compound; case; theory; Ce effective coordination number; average bond distance of Ce to its bonded neighbors [Å]; Zr effective coordination number; average bond distance of Zr to its bonded neighbors [Å]; O effective coordination number; average bond distance of O to its bonded neighbors [Å]
Ce-doped antipolar orthorhombic Pbca ZrO2 with 6.25% of the cation sites occupied by Ce; epitaxially strained to the (111) plane of the polar phase at +1% biaxial strain, in its own lowest-energy orientation, single Zr30Ce2O64 SQS; r2SCAN+rVV10; 6.8; 2.276; 6.8; 2.160; 3.4; 2.164